| Compound | Symmetry | Theory | Remark | Result |
|---|---|---|---|---|
| TiWNiCu | No. 6 | SevenNet-0 (machine-learned potential) | doubtful: it relaxed to a cell whose proportions differ from the given one's by over 8% | lowest optical phonon frequency at Γ (imaginary shown as negative) 61.77 1/cm |
| HfIrAg | No. 63 | hybrid DFT (HSE06) | - | lowest optical phonon frequency at Γ (imaginary shown as negative) 57.26 1/cm |
| Ni5GeSi | No. 123 | PET-OMat-S (machine-learned potential) | - | lowest optical phonon frequency at Γ (imaginary shown as negative) 134.8 1/cm |
| CsRbCa2Bi2 | No. 99 | PET-MAD-S 1.6 (machine-learned potential) | - | lowest optical phonon frequency at Γ (imaginary shown as negative) 45.84 1/cm |
| Ti3Mg | Pm-3m | EAM (force field) | - | lowest optical phonon frequency at Γ (imaginary shown as negative) 178.5 1/cm |
| MnFe3P4 | No. 25 | DFT (LDA) | - | lowest optical phonon frequency at Γ (imaginary shown as negative) -167.0 1/cm |
| Cd4SnS5 | No. 139 | MACE-MPA-0 (machine-learned potential) | - | lowest optical phonon frequency at Γ (imaginary shown as negative) 37.95 1/cm |
| InGaB2As4 | No. 8 | DFT-PBEsol | - | lowest optical phonon frequency at Γ (imaginary shown as negative) 38.08 1/cm; strong-absorption onset (α = 10 μm⁻¹) 1.895 eV; reflectivity at 589 nm 41.49 %; refractive index n (λ = 589 nm) 4.504; extinction coefficient at 589 nm 0.705; refractive index n (λ = 193 nm) 1.284 |